1. tetragonal Sr2FePtO6 (space group #123): DFT (LDA) (remark: doubtful: it includes the strain energy of another functional's geometry) formation energy -1.99 eV per atom